First-principles data

Compound	Symmetry	System	Theory	Free-carrier plasma energy [eV]
AlCs8O4	I-42m	wavelength: 555, thickness: 200	r2SCAN, from the optical spectrum	1.67
CaI2Te3Y3	R3m	-	r2SCAN+rVV10, from the optical spectrum	2.35
HN2W	P3m1	-	r2SCAN, from the optical spectrum	3.32
Hf19N18	R-3	wavelength: 633, thickness: 10	r2SCAN, from the optical spectrum	4.24
Rb2HfTe2F	P-3m1	-	r2SCAN+rVV10, from the optical spectrum	2.78
Sc6Se8Y	Immm	-	r2SCAN, from the optical spectrum	4.09
BaBi4KO12Sr2	P1	-	r2SCAN, from the optical spectrum	2.18
thulium disulfide (TmS2)	P4/nmm	-	r2SCAN+rVV10, from the optical spectrum	5.67
Al3C3Zr	P63/mmc	-	r2SCAN, from the optical spectrum	4.24
O7Sc3Y2	C2/m	-	r2SCAN, from the optical spectrum	2.50
SrAg6Al4Ge2O12	C2/m	-	r2SCAN, from the optical spectrum	3.66
SrNd2B15H2	P4/mmm	-	r2SCAN, from the optical spectrum	3.95
PtTe5	P-3m1	-	r2SCAN+rVV10, from the optical spectrum	2.25
In6Ga	Pbcm	-	r2SCAN, from the optical spectrum	5.78
CsCu3S3	Pm-3n	-	r2SCAN, from the optical spectrum	2.66
B2Mg4O3	P-3m1	-	r2SCAN, from the optical spectrum	2.38
HfN6Ti5	C2/m	-	r2SCAN, from the optical spectrum	6.63
Ac2OTe4	Amm2	-	r2SCAN, from the optical spectrum	5.67
BiPb3Te2	P-3m1	-	r2SCAN+rVV10, from the optical spectrum	4.07
CaCu3Se3	P63/mmc	-	r2SCAN, from the optical spectrum	2.61
AlHf3S6	C2/m	-	r2SCAN+rVV10, from the optical spectrum	3.53
Al2Zn	P4/nmm	-	r2SCAN+rVV10, from the optical spectrum	11.14
La2BiO2	I4/mmm	-	r2SCAN, from the optical spectrum	4.14
Cs2Au	Pbcn	wavelength: 1550, thickness: 10	r2SCAN, from the optical spectrum	1.31